Compound	Space group	System	Method	Lowest q = 0 optical phonon frequency ν$_{opt}$ (minus sign if imaginary) [1/cm]
NbWO4	I-4m2	-	DFT-PBEsol	141.9
As$_{2}$Te$_{3}$ (arsenic telluride)	-	freestanding sheet, uniaxially strained by +1.5% along a shortest lattice vector	DFT-PBEsol	37.59